Calculated properties

r2SCAN+D3(BJ) gives Nb9Bi2S16 (space group Cm, monoclinic) (dopant pair: middle) a minimum Bi–Bi separation of 4.570 Å.

DFT (r2SCAN) predicts that ZrGa2-type TiAl2 has a density of states N(E) averaged over approximately E_F ± 0.4 eV of 0.447 states/eV per atom.

hybrid DFT (HSE06) gives the (010) facet of ScWO4 (space group Cmmm, orthorhombic) (6.9 Å slab) an E_vac − E_F of 4.45 eV.

vdW-DF3-opt1 predicts that TiNiSi2 (space group P4/nmm) has a density of states N(E) averaged over approximately E_F ± 0.2 eV of 0.724 states/eV per atom.